Computed values

When an H atom (neighbours Zn at 1.69 Å (which has 4 O), Ga at 2.10 Å (4 O); nearest O at 2.20 and 2.25 Å) with the most spin in its sphere at interstitial H (charge 0; as H on metal; nearest metals Zn at 1.7 Å, Ga at 2.1 Å, Zn at 2.8 Å, Ga at 3.2 Å and In at 3.4 Å) in amorphous InGaZnO4 cooled from the melt at 3 K/ps is calculated with HSE06 on r²SCAN geometries (remark: a learned potential made the glass; this form is never the stable one in HSE06), the s-projected atomic spin population (PAW sphere) is 0.254 electrons.